Simulation summary

Calculations on a free-standing (110) film of 4 cation layers cut from rutile (P42/mnm) TiO2 (2×1 cell, with 2 H2O taken up on each face per 38 Å² cell) with r2SCAN+rVV10 (remark: not checked against measurements) yield a separation of cation layers 1 and 2 (layer 1 outermost, mean of the two faces) of 3.237 Å and a separation of cation layers 2 and 3 (layer 1 outermost, mean of the two faces) of 3.308 Å.
Calculations on an O atom (neighbours In at 2.08 Å (which has 6 O), In at 2.17 Å (6 O), In at 2.17 Å (5 O), In at 2.63 Å (5 O); 2.7 Å from the defect) at interstitial H (charge -1; as H on metal; nearest metals In at 1.8 Å, In at 2.0 Å, Ga at 2.8 Å, In at 3.0 Å and In at 3.6 Å) in amorphous In-Ga oxide (In:Ga = 1:2) with r2SCAN ΔSCF (remark: not checked against measurements; a learned potential made the glass; usually not the lowest form at this charge; includes a lasting rearrangement of the glass; without the cell's charged background, about 0.2 eV higher per unit of positive charge) yield an O 1s core-level binding energy shift relative to the O average in the defect-free film of -0.97 eV.
Calculations on an In atom (bonded to 5 O and 1 H; to 6 O without the defect; 1.95 Å from the defect) at an O vacancy holding one H (charge -1; as H on metal; the missing O was bonded to 3 In and 1 Zn; nearest metals In at 1.7 Å, In at 2.3 Å, In at 2.5 Å, In at 2.5 Å and Zn at 3.5 Å) in a-InZnO (In:Zn = 1:1) with HSE06 on r2SCAN geometries (remark: such values missed their lab check, which had only other elements; a learned potential made the glass; it may ionize in a larger cell; metals trap two of the electrons, and in HSE06 such forms are almost never as stable as charge +1) yield a ¹¹⁵In C_Q of 116 MHz.
With DFT-r2SCAN, we obtain for Pt on Ga's site in ZnInGaO4 (R3m) a minimum Pt–O interatomic distance in charge state -1 of 2.01 Å and a Pt displacement from the ideal lattice site, charge state -1 of 0.51 Å.
With ωB97M-V//ωB97X-D3(BJ), we obtain for the gas-phase reaction Rh(CH2CHCH2)3 + N2H4 → Rh(CH2CHCH2)2(NH2NH) + CH3CHCH2 (remark: this method missed its lab check on activation energies) an enthalpic barrier at 298 K from infinitely separated reactants along the singlet reaction path of 69.0 kJ/mol.
With DFT-r2SCAN, we obtain for an In atom (with a share of the trapped electrons; neighbours O at 2.18, 2.20, 2.22 and 2.23 Å; nearest metal In at 3.09 Å; 2.04 Å from the defect) at an O vacancy (charge 0; the missing O was bonded to 3 In and 1 Zn; nearest metals In at 1.8 Å, In at 2.0 Å, Zn at 2.1 Å, In at 2.6 Å and Ga at 3.3 Å) in amorphous oxide with a metal composition of In:Ga:Zn = 2:1:1 (remark: a learned potential made the glass) an additional s electron count in the atom's sphere compared with its defect-free value of 0.10.
With DFT-r2SCAN, we obtain for an O atom (bonded to 3 In and 1 Ga; 3.78 Å from the defect) at interstitial H (charge +1; as a hydroxyl; nearest metals In at 2.5 Å, Ga at 2.6 Å, In at 2.7 Å, In at 2.7 Å and In at 2.8 Å) in amorphous oxide with a metal composition of In:Ga:Zn = 3:1:1 (remark: such values missed their lab check; a learned potential made the glass) a ¹⁷O quadrupolar coupling constant C_Q of -1.31 MHz and a quadrupole asymmetry parameter η of 0.83.
With HSE06 on r2SCAN geometries, we obtain for an In atom (neighbours O at 2.09, 2.09, 2.16, 2.24, 2.24 and 2.29 Å; nearest metal Ga at 3.02 Å; 4.97 Å from the defect) at an O vacancy holding one H (charge 0; as H on metal; the missing O was bonded to 1 Ga and 2 Zn; nearest metals Ga at 1.7 Å, Zn at 1.8 Å, Zn at 2.2 Å, Zn at 2.6 Å and Ga at 3.2 Å) in amorphous In-Ga-Zn oxide (In:Ga:Zn = 1:3:6) (remark: not checked against measurements; a learned potential made the glass; this method's Ga and In couplings were 30 to 70% too small in two measured radicals; the isotropic part lacks core polarization; this form is never the stable one in HSE06) an A_iso(¹¹⁵In) of 87.0 MHz, a ¹¹⁵In hyperfine coupling tensor principal component (smallest in magnitude) of 84.0 MHz, an intermediate-magnitude principal value of the ¹¹⁵In hyperfine tensor of 84.0 MHz and a largest-magnitude principal value of the ¹¹⁵In hyperfine tensor of 92.0 MHz.
With r2SCAN ΔSCF on r2SCAN+rVV10 geometries, we obtain for a surface Zr atom (bonded to 6 O, and to O of the adsorbate; 1.8 Å below the adsorbate-free surface's top heavy atom; one of 2 alike) beside reacted HCOOH (split into CHO2 (on Zr) and H (on O)) on monoclinic ZrO2(-111) hydroxylated to 4.5 bridged OH groups/nm² (adsorbate coverage of 0.75 per nm²) (remark: its lab check passed, but had no case like this; other products may be lower; less sure for a transition metal in a compound) a ΔEB(Zr 3d5/2) relative to the substrate line of 0.13 eV, a Zr 3d5/2 CLS in the initial-state approximation, relative to the substrate peak of 0.05 eV and a screening component of the substrate-referenced zirconium 3d5/2 binding-energy shift of 0.08 eV.
Calculations on SiH2CH2CHCH2_ad → SiHCH2CHCH2_ad + H_ad on IrSi (011) (Si-terminated, axes b < a < c) with rev-vdW-DF2 (remark: not checked against measurements) yield a surface reaction energy ΔE, each adsorbate in its own cell of -0.20 eV.
With LAK + Boltzmann transport with a constant mean free path, we obtain for LaRh3 (R-3m) (r2SCAN structure) (remark: not checked against measurements) an orbital contribution to the transverse MR ratio (3-axis avg., B·λ = 100 T·nm) of 3.0 %, an orbital contribution to the transverse MR ratio (3-axis avg., B·λ = 1000 T·nm) of 63 %, an orbital magnetoresistance with field parallel to current (average of three axes, B times mean free path = 100 T nm) of 1.3 % and an orbital magnetoresistance with field parallel to current (average of three axes, B times mean free path = 1000 T nm) of 21 %.
Calculations on the reaction HfCp(NMe2)3 → C11H22HfN3* + H* (by C-H scission; HfCp(NMe2)3 = (cyclopentadienyl)tris(dimethylamido)hafnium) at a full inhibitor layer of butyl(dimethylamino)dimethylsilane (bound by SiMe2(nBu)(NMe2) → SiC8H20N* + ½ H2; 2.0 per nm²), less one molecule per cell, on bare W(110) slab (supercell area of 1.48 nm²) with r2SCAN+rVV10 yield a reacting C-H distance at the transition state of 1.54 Å, a reacting H-W distance at the transition state of 1.86 Å and a reacting C-W distance at the transition state of 3.51 Å.
With DFT-r2SCAN, we obtain for Al0.5Ga0.5N coherently strained to GaN(0001) (interface 1, GaN with Ga polarity, (0001) plane, adjoining Al0.5Ga0.5N) (remark: the alloy is an ordered stand-in; the same calculation in HSE06 missed its lab check) a valence band offset (VBM of GaN less that of Al0.5Ga0.5N) of 0.35 eV.
Calculations on the initial uptake of tetrakis(dimethylamido)hafnium after the inhibitor 3-hexyne (100 Pa; a layer with a one-molecule gap in each cell wherever it stays) on pristine W(110) compared to a-Ta2O5 with a surface OH density of 4.7 per nm² (at 10 Pa precursor) with transition-state theory on rev-vdW-DF2//r2SCAN+rVV10 (no better than guessing on published processes) (remark: this method missed its lab check on sticking probabilities; first steps on ideal surfaces, not a film's selectivity; one patch of a glass that a learned potential made; the slab has a lower form; this approach missed its lab check on selectivity; uptake on Ta2O5 may be too high; uptake on W(110) is rough) yield a log10 of the uptake rate ratio of W(110) to Ta2O5 at 150 °C of -10.4, a log10 of the uptake rate ratio of W(110) to Ta2O5 at 250 °C of -10.5 and a log10 of the uptake rate ratio of W(110) to Ta2O5 at 350 °C of -10.5.
Calculations on t-phase (P42/nmc) ZrO2 with Ce dopants on 12.5% of cation sites filling adjacent cation planes in turn, planes normal to c in the polar phase (unstrained Zr28Ce4O64 supercell) with DFT-HSE06 (remark: not checked against measurements) yield a theoretical Eg (counting any defect levels) of 4.16 eV.
With ωB97M-V//ωB97X-D3(BJ), we obtain for gaseous CHF2CF2OCH2 (remark: not checked against measurements) an adiabatic electron affinity of 1.12 eV.